Calculated properties

We ran band alignment in G0W0 (on r2SCAN's bands) on the (100) surface of cubic PbTiO3 (Pm-3m) (remark: about 0.8 eV less on a face of like energy; the crystal distorts in a learned potential) and found that its G0W0 conduction band offset at the most stable surface relative to silicon is 1.46 eV.